{"compound": "Li5NbO5", "space_group": "C2/m, no. 12", "method": "HSE06", "calculated band-gap energy [eV]": 4.6}